Computed values

zb-GaN:In with In on 25% of cation sites, stress-free, one quasi-random Ga36In12N48 cell
functional: r²SCAN+rVV10
ECN(Ga): 4.0
average first-shell bond length of Ga: 1.957 angstrom
ECN(In): 4.0
average first-shell bond length of In: 2.126 angstrom
ECN(N): 3.8
average first-shell bond length of N: 1.984 angstrom

cubic rocksalt (B1) GaN with 25% ytterbium substitution on the cation sublattice, stress-free, one quasi-random Ga36Yb12N48 cell
functional: r²SCAN+rVV10
ECN(Ga): 5.1
average first-shell bond length of Ga: 2.098 angstrom
ECN(Yb): 5.8
average first-shell bond length of Yb: 2.299 angstrom
ECN(N): 5.1
average first-shell bond length of N: 2.136 angstrom

cubic rocksalt (B1) GaN with 45.8% scandium substitution on the cation sublattice, stress-free, one quasi-random Ga26Sc22N48 cell
functional: r²SCAN+rVV10
ECN(Ga): 5.9
average first-shell bond length of Ga: 2.148 angstrom
ECN(Sc): 5.9
average first-shell bond length of Sc: 2.200 angstrom
ECN(N): 5.9
average first-shell bond length of N: 2.170 angstrom

Zr-doped layered hexagonal GaN with charge-compensating cation vacancies (Zr on 6.25%, vacancies on 2.08% of cation sites), layers held flat, stress-free, one quasi-random Ga44Zr3N48 cell
functional: r²SCAN+rVV10
ECN(Ga): 3.5
average first-shell bond length of Ga: 1.936 angstrom
ECN(Zr): 4.4
average first-shell bond length of Zr: 2.085 angstrom
ECN(N): 3.5
average first-shell bond length of N: 1.945 angstrom

Ga-doped rutile TiO2 with 1 Ga replacing Ti and 1 interstitial Li per 8 formula units, lowest arrangement found, stress-free, space group P-1
functional: r²SCAN+rVV10
remark: not checked against measurements
effective co-ordination number of gallium: 5.9
largest Ga displacement magnitude u_max from ideal positions: 0.00 angstrom
largest O displacement magnitude u_max from ideal positions: 0.17 angstrom
average bond length d_av of Li: 1.938 angstrom
minimum bond length around Li: 1.819 angstrom
effective co-ordination number of lithium: 5.2

zb-GaN:Er with Er on 41.7% of cation sites, stress-free, one quasi-random Ga28Er20N48 cell
functional: r²SCAN+rVV10
ECN(Ga): 4.0
average first-shell bond length of Ga: 1.979 angstrom
ECN(Er): 4.0
average first-shell bond length of Er: 2.211 angstrom
ECN(N): 3.6
average first-shell bond length of N: 2.042 angstrom

wurtzite GaN alloyed with Mg and Mo at 6.25% and 2.08% of the cation sites, respectively, stress-free, one quasi-random Ga44Mg3MoN48 cell
functional: r²SCAN+rVV10
ECN(Ga): 3.9
average first-shell bond length of Ga: 1.944 angstrom
ECN(Mg): 3.9
average first-shell bond length of Mg: 2.037 angstrom
ECN(Mo): 4.0
average first-shell bond length of Mo: 1.872 angstrom

cubic rocksalt (B1) GaN with 29.2% scandium substitution on the cation sublattice, stress-free, one quasi-random Ga34Sc14N48 cell
functional: r²SCAN+rVV10
ECN(Ga): 5.9
average first-shell bond length of Ga: 2.128 angstrom
ECN(Sc): 5.9
average first-shell bond length of Sc: 2.193 angstrom
ECN(N): 5.9
average first-shell bond length of N: 2.145 angstrom

GaN with 16.7% cation-site B doping in the layered-hexagonal (h-BN-type) phase, layers held planar, clamped to the wurtzite phase's (0001) plane at -1% biaxial strain, one quasi-random Ga40B8N48 cell
functional: r²SCAN+rVV10
ECN(Ga): 3.2
average first-shell bond length of Ga: 1.852 angstrom
ECN(B): 3.0
average first-shell bond length of B: 1.475 angstrom
ECN(N): 2.4
average first-shell bond length of N: 1.700 angstrom

planar-constrained hexagonal h-GaN with 16.7% of the cations replaced by Ca and 8.33% by Ta, stress-free, one quasi-random Ga36Ca8Ta4N48 cell
functional: r²SCAN+rVV10
ECN(Ga): 3.8
average first-shell bond length of Ga: 1.984 angstrom
ECN(Ca): 4.8
average first-shell bond length of Ca: 2.277 angstrom
ECN(Ta): 4.2
average first-shell bond length of Ta: 2.000 angstrom

rock salt Ga0.75Sc0.25N with compensating vacancies on 4.17% of the cation sites and compensating vacancies on 4.17% of the N sites, stress-free, one quasi-random Ga34Sc12N46 cell
functional: r²SCAN+rVV10
ECN(Ga): 5.1
average first-shell bond length of Ga: 2.072 angstrom
ECN(Sc): 5.8
average first-shell bond length of Sc: 2.199 angstrom
ECN(N): 5.2
average first-shell bond length of N: 2.102 angstrom

wurtzite GaN alloyed with Sr and Hf at 25% and 25% of the cation sites, respectively, stress-free, one quasi-random Ga24Sr12Hf12N48 cell
functional: r²SCAN+rVV10
ECN(Ga): 3.8
average first-shell bond length of Ga: 1.973 angstrom
ECN(Sr): 4.2
average first-shell bond length of Sr: 2.481 angstrom
ECN(Hf): 3.8
average first-shell bond length of Hf: 2.048 angstrom

wurtzite GaN alloyed with Zn and Si at 16.7% and 16.7% of the cation sites, respectively, (0001) film at 0% biaxial strain, one quasi-random Ga32Zn8Si8N48 cell
functional: r²SCAN+rVV10
ECN(Ga): 3.9
average first-shell bond length of Ga: 1.935 angstrom
ECN(Zn): 3.9
average first-shell bond length of Zn: 2.007 angstrom
ECN(Si): 3.9
average first-shell bond length of Si: 1.772 angstrom

wurtzite GaN alloyed with Mg and Si at 8.33% and 8.33% of the cation sites, respectively, (0001) film at 0% biaxial strain, one quasi-random Ga40Mg4Si4N48 cell
functional: r²SCAN+rVV10
ECN(Ga): 3.9
average first-shell bond length of Ga: 1.940 angstrom
ECN(Mg): 4.0
average first-shell bond length of Mg: 2.028 angstrom
ECN(Si): 3.9
average first-shell bond length of Si: 1.784 angstrom

antipolar orthorhombic (Pbca) Hf0.5Zr0.5O2 with Ga on 6.25% of the cation sites and compensating vacancies on 1.56% of the O sites, clamped to the polar phase's (111) plane at 0% biaxial strain, in its own lowest orientation, one quasi-random Hf15Zr15Ga2O63 cell
functional: r²SCAN+rVV10
ECN(Ga): 5.0
average first-shell bond length of Ga: 1.983 angstrom
ECN(Hf): 6.8
average first-shell bond length of Hf: 2.133 angstrom
ECN(Zr): 6.7
average first-shell bond length of Zr: 2.141 angstrom

anatase polymorph of TiO2 with 1 O-site vacancy and substitution of 2 Ti by Ga per 16 formula units, lowest arrangement found, stress-free, space group P2/m
functional: r²SCAN+rVV10
remark: not checked against measurements; its symmetry isn't settled
effective co-ordination number of gallium: 5
largest Ga displacement magnitude u_max from ideal positions: 0.29 angstrom
largest O displacement magnitude u_max from ideal positions: 1.21 angstrom

anatase TiO2 with 3 Ga_Ti + 1 Ga_i per 16 f.u., lowest arrangement found, stress-free, space group P1
functional: r²SCAN+rVV10
remark: not checked against measurements
effective co-ordination number of gallium: 5.6
largest O displacement magnitude u_max from ideal positions: 0.30 angstrom

Lu-doped wurtzite GaN with Lu on 8.33% of cation sites, (0001) film at +1% biaxial strain, one quasi-random Ga44Lu4N48 cell
functional: r²SCAN+rVV10
ECN(Ga): 4.0
average first-shell bond length of Ga: 1.960 angstrom
ECN(Lu): 4.0
average first-shell bond length of Lu: 2.156 angstrom
ECN(N): 3.9
average first-shell bond length of N: 1.969 angstrom

wurtzite GaN alloyed with Zn and W at 12.5% and 4.17% of the cation sites, respectively, stress-free, one quasi-random Ga40Zn6W2N48 cell
functional: r²SCAN+rVV10
ECN(Ga): 3.9
average first-shell bond length of Ga: 1.941 angstrom
ECN(Zn): 3.9
average first-shell bond length of Zn: 2.018 angstrom
ECN(W): 4.0
average first-shell bond length of W: 1.874 angstrom

Gd-doped wurtzite GaN with Gd on 8.33% of cation sites, (0001) film at -1% biaxial strain, one quasi-random Ga44Gd4N48 cell
functional: r²SCAN+rVV10
ECN(Ga): 4.0
average first-shell bond length of Ga: 1.944 angstrom
ECN(Gd): 4.0
average first-shell bond length of Gd: 2.218 angstrom
ECN(N): 3.8
average first-shell bond length of N: 1.952 angstrom

GaN with 50% cation-site Gd doping in the layered-hexagonal (h-BN-type) phase, layers held planar, stress-free, one quasi-random Ga24Gd24N48 cell
functional: r²SCAN+rVV10
ECN(Ga): 3.3
average first-shell bond length of Ga: 1.966 angstrom
ECN(Gd): 4.5
average first-shell bond length of Gd: 2.324 angstrom
ECN(N): 3.2
average first-shell bond length of N: 2.086 angstrom

wurtzite GaN with O on 12.5% of the anion sites and compensating vacancies on 4.17% of the cation sites, stress-free, Ga46N42O6 cell
functional: r²SCAN+rVV10
ECN(Ga): 4.0
average first-shell bond length of Ga: 1.934 angstrom
ECN(N): 4.0
average first-shell bond length of N: 1.940 angstrom
ECN(O): 2.8
average first-shell bond length of O: 1.878 angstrom

ZrO2 with the monoclinic P21/c structure, Ga acceptors on 6.25% of the cation sublattice, O-site vacancies (1.56%) providing charge compensation, clamped to the polar phase's (001) plane at +1% biaxial strain, in its own lowest orientation, one quasi-random Zr30Ga2O63 cell
functional: r²SCAN+rVV10
ECN(Ga): 5.1
average first-shell bond length of Ga: 1.973 angstrom
ECN(Zr): 6.6
average first-shell bond length of Zr: 2.128 angstrom
ECN(O): 3.3
average first-shell bond length of O: 2.120 angstrom

wurtzite GaN with B on 4.17% of the cation sites, (0001) film at +2% biaxial strain, one quasi-random Ga46B2N48 cell
functional: r²SCAN+rVV10
ECN(Ga): 4.0
average first-shell bond length of Ga: 1.961 angstrom
ECN(B): 4.0
average first-shell bond length of B: 1.673 angstrom
ECN(N): 3.8
average first-shell bond length of N: 1.935 angstrom